Calculations on Ga$_4$S$_2$SeTe (P3m1) with PBE+D3(BJ) yield a lowest optical phonon at the zone centre (negative if imaginary) of 21.32 cm⁻¹.
Calculations on In$_2$N$_5$Sc$_2$Y (R3m) with PET-OMat-S (machine-learned potential) yield a lowest optical phonon at the zone centre (negative if imaginary) of 77.10 cm⁻¹.
Calculations on NSn$_2$Te (Pmm2) with PBE yield a lowest optical phonon at the zone centre (negative if imaginary) of -130.3 cm⁻¹.
Calculations on CaCuP (P63/mmc) (+1.5% uniaxial strain along [0001]) with PET-OMAD-S (machine-learned potential) yield a lowest optical phonon at the zone centre (negative if imaginary) of 97.14 cm⁻¹.
Calculations on LiCaSb (P4/nmm) with r2SCAN yield a lowest optical phonon at the zone centre (negative if imaginary) of 81.59 cm⁻¹.
Calculations on AlNbO$_8$Si$_2$ (I$\bar{4}$m2) with MACE-MPA-0+D3(BJ) (machine-learned potential) yield a lowest optical phonon at the zone centre (negative if imaginary) of 53.69 cm⁻¹.
With MACE-MPA-0 (machine-learned potential), we obtain for NiPdSi$_2$ (Pmn2$_1$) a lowest optical phonon at the zone centre (negative if imaginary) of 99.15 cm⁻¹.
Calculations on SnTeTi (P3m1) with MACE-MPA-0 (machine-learned potential) yield a lowest optical phonon at the zone centre (negative if imaginary) of 50.90 cm⁻¹.